At the LDA level, SrAg2AlSb in #107 shows an E_form of -0.44 eV per atom.
According to revPBE+D3(BJ), AlInGaAs3 in Cc (remark: doubtful: it includes the strain energy of another functional's geometry) has an E_form of -0.23 eV per atom.
According to LDA, CuSnO2 in #99 has an E_form of -1.03 eV per atom.
At the optB88-vdW level, a two-dimensional crystal of ZrSnSe4 in #10 (1L nanosheet) shows an E_form of -0.71 eV per atom.
At the GGA-PBE level, AlGaO3 in #161 (remark: doubtful: it includes the strain energy of another functional's geometry) shows an E_form of -2.37 eV per atom.
According to GGA-PBE, In5P2As3 in R3m has an E_form of -0.23 eV per atom.
At the GGA-PBEsol level, monoclinic KO3Cl shows an E_form of -0.85 eV per atom. In the lab, KO3Cl (P21/m) shows a formation enthalpy of -0.81 eV/atom (298 K).
At the SCAN level, CrGe2S3 in #71 (remark: doubtful: it includes the strain energy of another functional's geometry) shows an E_form of -0.41 eV per atom.
According to r²SCAN, LaTh2Ir3Cd3 in #38 has an E_form of -0.65 eV per atom.
According to rev-vdW-DF2, Mn2CuSn in #40 (remark: doubtful: it includes the strain energy of another functional's geometry) has an E_form of 0.14 eV per atom.
According to LDA, In3Al2P4As in R3m has an E_form of -0.33 eV per atom.
At the RPBE level, Pt6SiGe3 in #12 (remark: doubtful: it includes the strain energy of another functional's geometry) shows an E_form of -0.45 eV per atom.
According to PET-MAD-S 1.6+D3(BJ) (machine-learned potential), hafnium tetrachloride in #13 has an E_form of -2.16 eV per atom. As measured, it has a formation enthalpy of -991.6 kJ/mol.
According to GGA-PBE, In4AlGa3As4Sb4 in #160 has an E_form of -0.21 eV per atom.
According to GGA-PBE, NbRu2Al in Fm-3m has an E_form of -0.65 eV per atom.
At the GGA-PBEsol level, BaSrF2I2 in #11 shows an E_form of -2.91 eV per atom.
According to optB88-vdW, ZrSnS4 in #74 (remark: doubtful: it includes the strain energy of another functional's geometry) has an E_form of -1.03 eV per atom.
According to GGA-PBE, Co3Cu in #221 has an E_form of 0.12 eV per atom.
At the r²SCAN level, ScPdZn in #63 shows an E_form of -0.75 eV per atom.
According to LDA, a two-dimensional crystal of ε-indium monoselenide in #187 (1L nanosheet) (remark: doubtful: it includes the strain energy of another functional's geometry) has an E_form of -0.43 eV per atom.
At the r2SCAN+rVV10 level, a two-dimensional crystal of molybdenum diselenide in #11 (1L nanosheet) (remark: doubtful: it includes the strain energy of another functional's geometry) shows an E_form of -0.57 eV per atom.
At the PET-MAD-S 1.6 (machine-learned potential) level, Ta2NbV3N6 in #174 shows an E_form of -1.25 eV per atom.
At the LDA level, TiOCl in Pmmn (remark: doubtful: it includes the strain energy of another functional's geometry) shows an E_form of -2.67 eV per atom. Experiment gives it a formation enthalpy of -180 kcal/mol (298 K).
According to vdW-DF-C09, a sheet of In5GaTe3Se3 in Cm (1 layer) (remark: doubtful: it includes the strain energy of another functional's geometry) has an E_form of -0.31 eV per atom.